- sinoite (N₂OSi₂), point defect O_N, total magnetic moment 0 μB for q = +1 and 1 μB for q = 0: DD-r2SCAN (remark: one charge is never the lowest (negative U); one vibration describes it poorly; from an extrapolated curve; such values missed their lab check) Huang–Rhys S of the final charge state 0 after a vertical transition at the geometry of charge state +1 68
- diamond cubic Si (Fd-3m), In on Si's site next to S on Si's site, charge 0, spin 1/2, about C3v symmetry, nucleus: S with 3 Si at 2.38 to 2.39 Å and 1 In at 2.69 Å, part of the defect, 2.38 Å from the atom with the most spin: HSE (remark: probably depends on the cell's size; the isotropic part lacks core polarization) isotropic ³³S hyperfine constant 249 MHz, anisotropic ³³S hyperfine parameter b (A∥ = a + 2b) 2.71 MHz